First-principles data

formula & symmetry & system & functional & average net Bader charge of 2 sulfur atoms at a distance of 4.0 Å from the defect centre [e] & Bader charge of one Mo atom 4.1 Å from the defect center [e] \\
\hline
2H-MoS2 & P63/mmc & O on S's site next to Ti on Mo's site, 2H polytype, at the measured lattice, charge 0 & DFT (r2SCAN) & -0.63 & 1.28 \\